r2SCAN on r2SCAN+rVV10 geometries run on uncovered (111) face of copper, surface Cu atom (bonded to 9 Cu, and to W of the adsorbate; 0.1 Å below the adsorbate-free surface's top heavy atom) beside the adsorbed product of the step WCl4* → WCl3* + Cl* (earlier: WCl5 dissociates at its bond to Cl), adsorbed at an areal density of 1.14/nm² (remark: the product may have lower forms) finished: Bader atomic charge q(Cu) in the electronic ground state = -0.15 e, Bader charge on core-ionised Cu, counting the hole's positive charge = 0.36 e